According to PBEsol on HSE06 geometries, Al on Y's site in cubic Y2O3 in Ia-3 (charge +2, spin 1, on the Y site with 6 O at a mean 2.28 Å, about C2 symmetry, nucleus: Y with 6 O at 2.24 to 2.37 Å, 4.96 Å from the atom with the most spin, mean of 2 alike) (remark: the isotropic part lacks core polarization) has an isotropic ⁸⁹Y hyperfine coupling a of 0.52 MHz and an axial ⁸⁹Y hyperfine coupling b (A∥ = a + 2b) of -0.60 MHz.